Calculated properties

[PBEsol+D3] Cs5AgBr4 (space group I4/mmm), (110) surface, 10.8 Å film (remark: doubtful: it includes the strain energy of another functional's geometry): E_surf = 0.20 J m⁻²
[PET-OMat-S (machine-learned potential)] alpha-tin, Y(Sn) center, 1 in 32: energy of substitution = 0.61 eV
[DFT (r2SCAN)] Ca2MgO3 (space group Immm): E_form = -3.04 eV/atom
[DFT (LDA)] Sc2N (space group I4_1/amd) (remark: doubtful: it includes the strain energy of another functional's geometry): E_form = -1.67 eV/atom
[PET-MAD-S 1.6 (machine-learned potential)] YWN3 (space group C2/c): V/N = 15.1 Å^3/atom
[PBEsol+DMFT] MnFe2Pt8 (100) surface (space group C2/m), 13.3 Å film: largest local d moment surviving at long times in the paramagnet = 3.975 μB, largest instantaneous d-electron local moment = 4.077 μB
[WC] HfW2MoSi7As (space group Cmmm), far pair: N(E) within ~0.4 eV of EF = 0.282 states/eV per atom
[DFT-PBEsol] ZnWN2 (11-20) surface (space group P6_3/mmc), 7.2 Å film: E_surf = 2.81 J m⁻²
[HSE03+SOC] TaRh2Ga (space group P4/mmm): N(E) within ~0.2 eV of EF = 0.405 states/eV per atom, ⟨vF⟩ = 6.920 10⁵ m/s
[DFT (r2SCAN)] cubic indium(III) oxide, Ag(In) center (site 1 of 2), 1 in 16: total magnetic moment per cell = 2 μB, largest local magnetic moment (spin contribution) = 0.756 μB
[N12] RhAg8 (001) surface (space group I4/mmm), 8.1 Å film (remark: doubtful): N(E) within ~0.2 eV of EF = 0.326 states/eV per atom
[SevenNet-l3i5 (machine-learned potential)] Y4Mg6SiGe3 (space group P1): ΔH_mix relative to Y2Mg3Si2 (C2/m) and Y2Mg3Ge2 (C2/m) = -1.254 meV/atom